Calculated properties

LAK run on Mn₂IrCo₂PdGa₂ (space group P-4m2, #115), under 8 GPa finished: mean density of states in a window of roughly ±0.2 eV centred on E_F = 0.301 states/eV per atom, spin polarization near the Fermi level = 14.89 %, maximum site-projected spin moment = 3.555 Bohr magnetons
LDA run on Zr₂FeSi₂ (space group C2/m, #12) finished: mean density of states in a window of roughly ±0.2 eV centred on E_F = 0.566 states/eV per atom
TASK run on Ru₃Ni (space group P6₃/mmc, #194), under 8 GPa finished: mean density of states in a window of roughly ±0.2 eV centred on E_F = 1.113 states/eV per atom
vdW-DF-cx run on Nb₄Mo₃Ru₂ (space group P-3m1, #164) finished: mean density of states in a window of roughly ±0.2 eV centred on E_F = 0.663 states/eV per atom
HSE06 run on ordered Ba₀.₅Ca₀.₅Zn (space group R3m, #160) finished: mean density of states in a window of roughly ±0.2 eV centred on E_F = 0.737 states/eV per atom, average Fermi velocity = 3.855 10⁵ m/s
LDA run on LaAuSi (space group P6₃mc, #186), with the lattice vectors of LaAuGe (remark: doubtful: the average over energy may be far from the value at the Fermi level itself, and can even change the other way) finished: mean density of states in a window of roughly ±0.2 eV centred on E_F = 0.515 states/eV per atom
rVV10 run on NbMn₂Te₆ (space group C2/m, #12), -0.8% (010) biaxial strain finished: mean density of states in a window of roughly ±0.2 eV centred on E_F = 0.460 states/eV per atom, spin polarization near the Fermi level = -37.12 %, maximum site-projected spin moment = 2.536 Bohr magnetons, strain energy = 0.703 meV/atom, mean biaxial stress (tension positive) = -0.579 GPa
TM run on Pt₅Zn₃ (space group Cmmm, #65), -1% [001] uniaxial strain finished: mean density of states in a window of roughly ±0.2 eV centred on E_F = 0.550 states/eV per atom
r2SCAN run on LaPdSi₂ (space group Cmcm, #63), +2.25% (001) biaxial strain, out-of-plane dimension fixed finished: mean density of states in a window of roughly ±0.2 eV centred on E_F = 0.394 states/eV per atom, mean biaxial stress (tension positive) = 5.007 GPa
LDA run on Li3Ga (space group Fm-3m) finished: mean density of states in a window of roughly ±0.2 eV centred on E_F = 0.397 states/eV per atom, average Fermi velocity = 8.081 10⁵ m/s
r2SCAN run on Ti₃Mo₃C₄ (space group P3m1, #156) finished: mean density of states in a window of roughly ±0.2 eV centred on E_F = 0.688 states/eV per atom
MGGAC run on Fe₃Ni₂ (space group P4/mmm, #123) finished: mean density of states in a window of roughly ±0.2 eV centred on E_F = 0.674 states/eV per atom, spin polarization near the Fermi level = -62.49 %, maximum site-projected spin moment = 2.968 Bohr magnetons; vs expt.: Fe0.6Ni0.4 (alloy, Fm-3m): ordered moment = 2.44 μB (polycrystal, for Fe, 298 K, disordered, neutron scattering)